First-principles data

crystal  system  theory  remark  result
HfO2/SiO2 on strained Si0.75Ge0.25(001) with the in-plane lattice constant of Si  O atom (bonded to 1 P at 1.63 Å and 1 Si at 1.64 Å with an angle of 151°; bonded to the added P; at the Si0.75Ge0.25/SiO2 interface at the channel's lower face) at a Si dangling bond (backed by two Ge and one O) with P in place of the Si (charge 0; 0.3 Å into the Si0.75Ge0.25 from the Si0.75Ge0.25/SiO2 interface at the channel's lower face) in a stack  HSE06 ΔSCF  atoms' shifts narrowly missed their lab check; one small model of the interface; the alloy is an ordered stand-in  O 1s core-level shift relative to the same atom in the defect-free structure 0.15 eV
the gas-phase ion-pair formation e⁻ + Ir(EtCp)(C2H4) → Ir(EtCp)⁻ + C2H4⁺ + e⁻  -  ωB97M-V//ωB97X-D3(BJ)  not checked against measurements  thermochemical threshold E_th(0 K) 12.11 eV